DFT results

When In8Ge2Sb4SeS (Amm2) is calculated with BEEF-vdW (remark: doubtful: it includes the strain energy of another functional's geometry), the mixing enthalpy with respect to I-42m In4GeSb2Se and I-42m In4GeSb2S is 0.783 meV atom⁻¹.